Computed values

Si dangling bond with two N and one O back bonds near the Si(001)/Si4O5N2 interface, 4.1 Å into the amorphous Si4O5N2 from interface 1, total charge 0, reaction: Si-H + H′2 → Si-H′ + HH′ by r2SCAN + transition-state theory with a kT/h prefactor (remark: one path at one site in one model; not checked against measurements) => log10 of the zero-point-corrected forward rate per second (at 125 °C) -11.6, log10 of the zero-point-corrected forward rate per second (at 400 °C) -1.3, log10 of the zero-point-corrected reverse rate per second (at 125 °C) -25.7, log10 of the zero-point-corrected reverse rate per second (at 400 °C) -9.7
interface between SiO2 and Si(110), Si dangling bond (backed by three Si, a centre of the Pb family) near the interface, 0.9 Å into the Si from interface 1, total charge 0, reaction: Si• + HCl → Si-Cl + H by HISS + transition-state theory with a kT/h prefactor (remark: one path at one site in one model; the released atom ends up bonded, not free; not checked against measurements) => log10 of the zero-point-corrected forward rate per second (at 125 °C) 10.8, log10 of the zero-point-corrected forward rate per second (at 400 °C) 11.9, log10 of the zero-point-corrected reverse rate per second (at 125 °C) -1.7, log10 of the zero-point-corrected reverse rate per second (at 400 °C) 4.5
near-interface regular Zn–O bond, a-Al2O3 on a-InGaZn4O7, 0.2 Å into the amorphous Al2O3 from interface 1, total charge 0, reaction: Zn-O + H2O → Zn-OH + H-O by RPBE + transition-state theory with a kT/h prefactor (remark: one path at one site in one model; not checked against measurements) => log10 of the zero-point-corrected forward rate per second (at 125 °C) -5.8, log10 of the zero-point-corrected forward rate per second (at 400 °C) 2.1, log10 of the zero-point-corrected reverse rate per second (at 125 °C) -3.9, log10 of the zero-point-corrected reverse rate per second (at 400 °C) 3.2
O dangling bond (backed by one Si) near the interface of SiO2 on the polar faces of 4H-SiC, 3.3 Å into the amorphous SiO2 from interface 1, the Si face, (0001), of 4H-SiC against SiO2, total charge 0, reaction: O-H + H′2 → O-H′ + HH′ by r2SCAN + transition-state theory with a kT/h prefactor (remark: one path at one site in one model; the same calculation in HSE06 missed its lab check) => log10 of the zero-point-corrected forward rate per second (at 125 °C) -27.0, log10 of the zero-point-corrected forward rate per second (at 400 °C) -10.5, log10 of the zero-point-corrected reverse rate per second (at 125 °C) -27.6, log10 of the zero-point-corrected reverse rate per second (at 400 °C) -10.8
twofold-coordinated N with a dangling bond (bonded to two Si) near Si3N4/Al0.25Ga0.75N interfaces on polar Al0.25Ga0.75N faces, 5.2 Å into the amorphous Si3N4 from interface 1, the metal face, (0001), of Al0.25Ga0.75N against Si3N4, total charge 0, reaction: N• + H2 → N-H + H by RPBE + transition-state theory with a kT/h prefactor (remark: one path at one site in one model; not checked against measurements) => log10 of the zero-point-corrected forward rate per second (at 125 °C) 7.2, log10 of the zero-point-corrected forward rate per second (at 400 °C) 9.8, log10 of the zero-point-corrected reverse rate per second (at 125 °C) 7.0, log10 of the zero-point-corrected reverse rate per second (at 400 °C) 9.7
near-interface V_O, a-Al2O3 on bixbyite In2O3(001), 0.1 Å into the bixbyite In2O3 from interface 2, total charge 0, reaction: the O vacancy + H2 → 2 H on its cations by HSE06 + transition-state theory with a kT/h prefactor (remark: one path at one site in one model; may include a change elsewhere in the stack; more than one step, with one saddle converged; not checked against measurements) => log10 of the zero-point-corrected forward rate per second (at 125 °C) 0.2, log10 of the zero-point-corrected forward rate per second (at 400 °C) 5.6, log10 of the zero-point-corrected reverse rate per second (at 125 °C) -7.6, log10 of the zero-point-corrected reverse rate per second (at 400 °C) 1.0
near-interface regular Al–O bond, a-Al2O3 on a-In3GaZn2O8, 2.8 Å into the amorphous Al2O3 from interface 2, total charge 0, reaction: among the atoms of Al-O + HF, a step that breaks O-Al, Al-O, Al-O and O-H and forms Al-O, Al-O and O-H by HSE06 + transition-state theory with a kT/h prefactor (remark: one path at one site in one model; a more direct path may be much lower; more than one step, with one saddle converged; not checked against measurements) => log10 of the zero-point-corrected forward rate per second (at 125 °C) 6.9, log10 of the zero-point-corrected forward rate per second (at 400 °C) 9.6, log10 of the zero-point-corrected reverse rate per second (at 125 °C) 1.1, log10 of the zero-point-corrected reverse rate per second (at 400 °C) 6.2
dangling bond of Si3≡Si• type near the Si(001)/HfO2 interface, 0.6 Å into the Si from interface 1, the upper (001) face of Si against HfO2, total charge 0, reaction: Si• + H2O → Si-OH + H by HSE06 + transition-state theory with a kT/h prefactor (remark: one path at one site in one model; the released atom ends up bonded, not free; an end point may not be fully relaxed; more than one step, with one saddle converged; not checked against measurements) => log10 of the zero-point-corrected forward rate per second (at 125 °C) -3.5, log10 of the zero-point-corrected forward rate per second (at 400 °C) 3.4, log10 of the zero-point-corrected reverse rate per second (at 125 °C) -0.8, log10 of the zero-point-corrected reverse rate per second (at 400 °C) 5.0
a Ge dangling bond (backed by two Ge and one O) near the interface of GeO2 on Ge(001), 0.9 Å into the Ge from interface 1, total charge 0, reaction: Ge• + H2 → Ge-H + H by LC-ωPBE + transition-state theory with a kT/h prefactor (remark: one path at one site in one model; the released atom ends up bonded, not free; not checked against measurements) => log10 of the zero-point-corrected forward rate per second (at 125 °C) -0.3, log10 of the zero-point-corrected forward rate per second (at 400 °C) 5.3
N3≡Si• dangling bond near the Si3N4/GaN polar-face interfaces, 1.0 Å into the amorphous Si3N4 from interface 2, the N face, (000-1), of GaN against Si3N4, total charge 0, reaction: Si• + H2O → Si-OH + H by r2SCAN + transition-state theory with a kT/h prefactor (remark: one path at one site in one model; the released atom ends up bonded, not free; not checked against measurements) => log10 of the zero-point-corrected forward rate per second (at 125 °C) 10.9, log10 of the zero-point-corrected forward rate per second (at 400 °C) 11.9
near-interface O vacancy in a-Al2O3/β-Ga2O3(-201), 1.1 Å into the β-Ga2O3 from interface 1, total charge +2, reaction: H in the O vacancy + H on a nearby anion → the vacancy + H2 by r2SCAN + transition-state theory with a kT/h prefactor (remark: one path at one site in one model; the reactants have a lower arrangement; not checked against measurements) => log10 of the zero-point-corrected forward rate per second (at 125 °C) 9.3, log10 of the zero-point-corrected forward rate per second (at 400 °C) 11.0
regular Si-Si bond near the interface of SiO2 on relaxed Si0.25Ge0.75(001), 0.7 Å into the Si0.25Ge0.75 from interface 2, total charge 0, reaction: Si-Si + H2 → Si-H + H-Si by RPBE + transition-state theory with a kT/h prefactor (remark: one path at one site in one model; a route with other bond changes is lower; not checked against measurements) => log10 of the zero-point-corrected forward rate per second (at 125 °C) -5.9, log10 of the zero-point-corrected forward rate per second (at 400 °C) 2.0, log10 of the zero-point-corrected reverse rate per second (at 125 °C) -10.3, log10 of the zero-point-corrected reverse rate per second (at 400 °C) -0.6